Calculated properties

Task: estimate the MACE-MPA-0 (machine-learned potential) result for HfZrGeN (P-6m2).
Answer: cell volume per atom 16 Å3/atom